Simulation summary

1. oxygen vacancy close to the interface between amorphous SiO2 and (-201) β-Ga2O3, 0.4 Å into the amorphous SiO2 from interface 1, total charge +2, reaction: H in the O vacancy + H on a nearby anion → the vacancy + H2: HISS + transition-state theory with a kT/h prefactor (remark: one path at one site in one model; an end point may not be fully relaxed; more than one step, with one saddle converged; the products have a lower arrangement; not checked against measurements) log10 of the ZPE-corrected reverse rate constant in s⁻¹ at 125 °C -3.8, log10 of the ZPE-corrected reverse rate constant in s⁻¹ at 400 °C 3.3
2. near-interfacial oxygen vacancy in the SiO2/Ge(001) system, 0.5 Å into the amorphous SiO2 from interface 1, total charge 0, reaction: Si-Ge + H2 → Si-H + H-Ge: HSE06 + transition-state theory with a kT/h prefactor (remark: one path at one site in one model; an end point may not be fully relaxed; may include a change elsewhere in the stack; more than one step, with one saddle converged; not checked against measurements) log10 of the ZPE-corrected reverse rate constant in s⁻¹ at 125 °C -8.1, log10 of the ZPE-corrected reverse rate constant in s⁻¹ at 400 °C 0.7
3. an N vacancy near the interface of pseudomorphic Al0.25Ga0.75N on GaN(0001), 4.2 Å into the GaN from interface 1, the Ga face, (0001), of GaN against Al0.25Ga0.75N, total charge +1, reaction: the N vacancy + H2 → 2 H on its cations: HISS + transition-state theory with a kT/h prefactor (remark: one path at one site in one model; not checked against measurements) log10 of the ZPE-corrected reverse rate constant in s⁻¹ at 125 °C -14.0, log10 of the ZPE-corrected reverse rate constant in s⁻¹ at 400 °C -2.8
4. As dangling bond (back-bonds to one As, one Ga and one In) near Al2O3 on In0.5Ga0.5As(001) with an As-terminated surface, 1.4 Å into the In0.5Ga0.5As from interface 2, the lower As-terminated (001) face of In0.5Ga0.5As against Al2O3, total charge 0, reaction: As-H → H in one of that atom's back bonds: r²SCAN + transition-state theory with a kT/h prefactor (remark: one path at one site in one model; the bonds that change differ from those named; not checked against measurements) log10 of the ZPE-corrected reverse rate constant in s⁻¹ at 125 °C -3.2, log10 of the ZPE-corrected reverse rate constant in s⁻¹ at 400 °C 3.6
5. threefold-coordinated Ge with two Si and one Ge neighbours and an unpaired dangling bond, near SiO2 on relaxed Si0.5Ge0.5(001), 0.5 Å into the Si0.5Ge0.5 from interface 2, total charge 0, reaction: Ge• + NH3 → Ge-NH2 + H: HSE06 + transition-state theory with a kT/h prefactor (remark: one path at one site in one model; the bonds that change differ from those named; the released atom ends up bonded, not free; not checked against measurements) log10 of the ZPE-corrected reverse rate constant in s⁻¹ at 125 °C 8.3, log10 of the ZPE-corrected reverse rate constant in s⁻¹ at 400 °C 10.4
6. threefold-coordinated Si with two O and one Si neighbours and an unpaired dangling bond, near the SiO2/Si(111) interface, 1.4 Å into the amorphous SiO2 from interface 1, total charge 0, reaction: Si• + HCl → Si-Cl + H: HISS + transition-state theory with a kT/h prefactor (remark: one path at one site in one model; the released atom ends up bonded, not free; an end point may not be fully relaxed; more than one step, with one saddle converged; not checked against measurements) log10 of the ZPE-corrected reverse rate constant in s⁻¹ at 125 °C -6.5, log10 of the ZPE-corrected reverse rate constant in s⁻¹ at 400 °C 1.7
7. Si2N• center near the Si2N2O/Si(001) interface, 0.9 Å into the amorphous Si2N2O from interface 1, total charge +1, reaction: N-H → bare N + H in a nearby bond: r²SCAN + transition-state theory with a kT/h prefactor (remark: one path at one site in one model; not checked against measurements) log10 of the ZPE-corrected reverse rate constant in s⁻¹ at 125 °C 6.8, log10 of the ZPE-corrected reverse rate constant in s⁻¹ at 400 °C 9.5
8. •Si≡O3 defect near the interface of SiO2 on Si-strained Si0.75Ge0.25(001), 3.6 Å into the amorphous SiO2 from interface 2, total charge 0, reaction: Si• + NH3 → Si-NH2 + H: LC-ωPBE + transition-state theory with a kT/h prefactor (remark: one path at one site in one model; the bonds that change differ from those named; more than one step, with one saddle converged; the products have a lower arrangement; not checked against measurements) log10 of the ZPE-corrected reverse rate constant in s⁻¹ at 125 °C 7.5, log10 of the ZPE-corrected reverse rate constant in s⁻¹ at 400 °C 9.9
9. an O vacancy near the interface of Al2O3 on As-terminated GaAs(001), 5.9 Å into the amorphous Al2O3 from interface 1, the upper As-terminated (001) face of GaAs against Al2O3, total charge +1, reaction: H in the O vacancy → the vacancy + H on a nearby anion: HSE06 + transition-state theory with a kT/h prefactor (remark: one path at one site in one model; may include a change elsewhere in the stack; the products have a lower arrangement; not checked against measurements) log10 of the ZPE-corrected reverse rate constant in s⁻¹ at 125 °C 3.1, log10 of the ZPE-corrected reverse rate constant in s⁻¹ at 400 °C 7.4